At the ωB97M-V//ωB97X-D3(BJ) level, the reaction Si(CH3)4(g) + Si2H6(g) → CH3Si(CH3)2SiH3(g) + SiH3CH3(g) (remark: not checked against measurements) shows an activation enthalpy at 298 K relative to the separated reactants on the singlet surface of 343.2 kJ/mol.
According to RPBE on rescaled r²SCAN geometries, the Mo_Al + O_i defect complex in cubic Al [Fm-3m] (periodic simulation cell of 108 sites) (remark: not checked against measurements; takes r2SCAN's k-mesh correction, which is too large for this functional; may not be converged with the k-mesh; only an order of magnitude, with no vibrational entropy) has a log10 of the equilibrium association constant K = [XY]/([X][Y]) in dilute solution at 100 °C (pair and free-solute concentrations per host atom) of 2.3 and a log10 of the equilibrium association constant K = [XY]/([X][Y]) in dilute solution at 400 °C (pair and free-solute concentrations per host atom) of 1.9.
At the HSE06 (partly with r²SCAN force constants) + T-matrix and Boltzmann transport level, a Mn atom occupying a Ga lattice site in cubic GaAs (RTA at 300 K, q = -1, S = 5/2, n_def = 1×10²⁰ cm⁻³, without phonon–carrier scattering) (remark: the same calculation in r2SCAN missed its lab check on dopants that give free carriers; the defect's scattering is probably a little low; leaves out scattering by the defect's spin or reorientation) shows a phonon frequency at 50% thermal conductivity accumulation of 1.6 THz and a phonon mean-free-path threshold below which 50% of heat conduction occurs of 170 nm.
At the transition-state theory with Eckart tunneling on ωB97M-V//ωB97X-D3(BJ) level, the gas-phase addition of H2O to Ta((CH3)3CN)(N(CH3)2)3 to give Ta((CH3)3CNH)(N(CH3)2)3(OH) (with H2O as the second reactant) (remark: not checked against measurements; may be far slower at low pressure) shows a log10 of the bimolecular rate constant in cm³/(molecule·s) at 100 °C (high-pressure limit) of -15.0, a log10 of the bimolecular rate constant in cm³/(molecule·s) at 200 °C (high-pressure limit) of -14.7, a log10 of the bimolecular rate constant in cm³/(molecule·s) at 300 °C (high-pressure limit) of -14.4 and a log10 of the bimolecular rate constant in cm³/(molecule·s) at 400 °C (high-pressure limit) of -14.2.
At the HISS level, a Si dangling bond (backed by three O) with added F near the interface of SiO2 on Si(110) (in the amorphous SiO2, 4.3 Å away from interface 2) (remark: one site in one model; the site was built around H, so may be tight; a lower structure may be missing; not checked against measurements) shows an energy of passivation with F2 molecules as the source or sink of atoms (EF midway between the Si VBM and CBM, negative if exothermic) of -6.04 eV and a reaction energy for passivation by HF with release of 1/2 H2 (EF at Si mid-gap, negative = exothermic) of -3.00 eV.
At the HSE06 ΔSCF on r²SCAN+rVV10 geometries level, a Cl atom (bonded to Zr, and to Si of the surface; one of 2 alike) of intact adsorbed ZrCl4 on bare (100)-oriented silicon surface with asymmetric dimers in a primitive (2×2) pattern (θ = 0.85 nm⁻²) (remark: not checked against measurements; partly dissociated, with a bond stretched by over 18%; at best metastable, as a reacted form is lower) shows a Cl 2p3/2 binding energy minus that of Cl bonded to Zr in gaseous ZrCl4 of -1.26 eV.
At the r2SCAN level, C on O's site next to interstitial H in bixbyite In2O3 [Ia-3] (charge +1, C1 symmetry, local vibrational mode: the 4th highest of 6, mainly a stretch of O-C) shows a fraction of the mode's kinetic energy on one O atom 1.49 Å from the defect C atom of 0.48, a KE(defect C)/KE(mode) of 0.47 and a vibration angle of the defect's C atom from a ⟨110⟩ direction of 18 degrees.
According to PBE0-D3(BJ)//ωB97X-D3(BJ), the gas-phase ion-pair formation e⁻ + (SiMe2OMe)2O → (CH3)2SiOSi(CH3)2OCH3⁺ (rearranged) + OCH3⁻ + e⁻ (parent molecule: 1,3-dimethoxytetramethyldisiloxane) (remark: not checked against measurements) has a 0 K thermochemical threshold energy of 8.35 eV.
At the harmonic transition-state theory on rev-vdW-DF2 level, the elementary step *SiIOC(CH3)(CHC(CH3)(O)) → *SiOC(CH3)(CHC(CH3)(O)) + *I over Ru/Si-terminated RuSi(110) (CsCl type) (remark: this method missed its lab check on barriers) shows a lg(k_fwd/s⁻¹) at 200 °C of 9.1, a lg(k_fwd/s⁻¹) at 300 °C of 9.5, a lg(k_fwd/s⁻¹) at 400 °C of 9.8 and a log10 kb (s⁻¹ per site, unit coverages) at 300 °C of 8.5.
According to r2SCAN, Re on Al's site in wurtzite AlN [P63mc] (remark: the spin is unsure) has an unpaired electron number in the q = -2 state of 0.0, a m_loc(Re), q = +3, PAW-sphere projection of 0.74 Bohr magnetons, a m_loc(Re), q = +2, PAW-sphere projection of 1.52 Bohr magnetons, a m_loc(Re), q = +1, PAW-sphere projection of 0.80 Bohr magnetons and a m_loc(Re), q = -1, PAW-sphere projection of 3.40 Bohr magnetons.
At the harmonic transition-state theory on r²SCAN+rVV10//rev-vdW-DF2 level, the reaction SiFI2* → SiI2* + F* on Si-terminated C54-TiSi2(111) (remark: the same calculation in rev-vdW-DF2 missed its lab check on barriers) shows a lg(k_fwd/s⁻¹) at 200 °C of 6.5, a lg(k_fwd/s⁻¹) at 300 °C of 7.6, a lg(k_fwd/s⁻¹) at 400 °C of 8.3 and a log10 kb (s⁻¹ per site, unit coverages) at 300 °C of 9.9.
At the B3LYP-D4/C-PCM with no outer waters level, [MoOF5]2- (solvent: water) (geometry: octahedral, multiplicity: 2) shows a vibrational zero-point energy of 31.2 kJ/mol and a CN(Mo) of 6.